Compound	Space group	Method	Result
InHg2RbCl8	P-1, no. 2	r²SCAN+rVV10	Vzz at the Rb nucleus -5.95 ×10²¹ V/m²; asymmetry parameter of the electric field gradient at Rb 0.28; magnitude of the Rb quadrupole coupling constant 19.2 MHz; highest Rb NQR frequency 9.72 MHz; Vzz at the In nucleus 12.9 ×10²¹ V/m²; asymmetry parameter of the electric field gradient at In 0.83
ReMg3H7	P63/mmc, no. 194	DFT-r2SCAN	Vzz at the Re nucleus 5.72 ×10²¹ V/m²; asymmetry parameter of the electric field gradient at Re 0.00; magnitude of the Re quadrupole coupling constant 268 MHz; highest Re NQR frequency 80.5 MHz